Calculations on the band of the Si-O stretch of O bonded to Hf and Si (mixed with the Hf-O stretch of O bonded to Hf and Si; one mode per cell) at the reacting site after the step O-H* + HfI4 → O-HfI3* + HI on α-cristobalite SiO2(101) slab bearing 4.9 single silanols (≡Si-OH) per square nanometer of surface (1.6 nm² cell) with r2SCAN+rVV10 (remark: the product may have lower forms) yield a mean length of the stretching bonds of 1.622 Å, a Cartesian force constant between the bond's two atoms (along the bond) of 22.3 eV/Å² and a share of the named motion in the band of 51 %.
Calculations on the band of the symmetric N-H stretch of hydrogen-bonded NH2 bonded to Si (one mode per cell) at the reacting site after the step N-H* + Si(nPr)(OMe)3 → N-Si(nPr)(OMe)2* + MeOH on β-Si3N4(0001) (NH2: 6.0 nm⁻², NH: 6.0 nm⁻²) (1.5 nm² cell) with r2SCAN+rVV10 (remark: the product may have lower forms) yield a mean length of the stretching bonds of 1.014 Å, a Cartesian force constant between the bond's two atoms (along the bond) of 40.8 eV/Å² and a hydrogen-bond length from H to N or O of 2.17 Å.